With r²SCAN, we obtain for triclinic Cu4Au3Zn2 (P-1) a Cu 3d orbital occupancy per atom of 9.8, a DOS-weighted average of E − E_F over occupied Cu 3d states of -2.77 eV, an Au 5d orbital occupancy per atom of 9.8, a DOS-weighted average of E − E_F over occupied Au 5d states of -5.13 eV, a Zn 3d orbital occupancy per atom of 10 and a DOS-weighted average of E − E_F over occupied Zn 3d states of -7.78 eV.
Calculations on orthorhombic Ba3Ru2O7 (Cmmm) with r2SCAN+rVV10 yield a Ba 5p orbital occupancy per atom of 5.9, a DOS-weighted average of E − E_F over occupied Ba 5p states of -12.59 eV, a Ru 4d orbital occupancy per atom of 5.9, a DOS-weighted average of E − E_F over occupied Ru 4d states of -4.10 eV, an O 2p orbital occupancy per atom of 5.0 and a DOS-weighted average of E − E_F over occupied O 2p states of -4.09 eV.
Calculations on rhombohedral PbSn3Br8 (R-3m) with r2SCAN+rVV10 yield a Br 4p orbital occupancy per atom of 5.3 and a Br 4p-band center vs. VBM (occupied states) of -2.34 eV.
Calculations on C10H23NOZn (P-1) with r2SCAN+rVV10 yield a N 2p orbital occupancy per atom of 3.2, a N 2p-band center vs. VBM (occupied states) of -4.71 eV, a H 1s orbital occupancy per atom of 0.7, a H 1s-band center vs. VBM (occupied states) of -5.18 eV, a Zn 3d orbital occupancy per atom of 9.9 and a Zn 3d-band center vs. VBM (occupied states) of -4.72 eV.
Calculations on C12H20N2O5 (P-1) with r2SCAN+rVV10 yield a N 2p orbital occupancy per atom of 3.5 and a N 2p-band center vs. VBM (occupied states) of -5.91 eV.
Calculations on Ti3Ta3Sn2 (R32) with r²SCAN yield a Sn 5p orbital occupancy per atom of 3.1 and a DOS-weighted average of E − E_F over occupied Sn 5p states of -3.36 eV.
Calculations on monoclinic Sr2Cu2Au (C2/m) with r²SCAN yield a Cu 3d orbital occupancy per atom of 9.9, a DOS-weighted average of E − E_F over occupied Cu 3d states of -2.77 eV, an Au 5d orbital occupancy per atom of 9.8 and a DOS-weighted average of E − E_F over occupied Au 5d states of -4.99 eV.
With r²SCAN, we obtain for tetragonal Zr2Cu2In (P4_2/mnm) a Zr 4d orbital occupancy per atom of 3.2, a DOS-weighted average of E − E_F over occupied Zr 4d states of -2.02 eV, a Cu 3d orbital occupancy per atom of 9.6, a DOS-weighted average of E − E_F over occupied Cu 3d states of -3.58 eV, an In 5s orbital occupancy per atom of 1.1 and a DOS-weighted average of E − E_F over occupied In 5s states of -6.18 eV.